Calculated properties

calcite calcium carbonate by SCAN+rVV10 => E_form -2.53 eV/atom; vs expt.: formation enthalpy = -1207.6 kJ/mol, or -2.5032 eV/atom (298 K)
YCuZn5 (P4/mmm) by HSE06 => E_form -0.16 eV/atom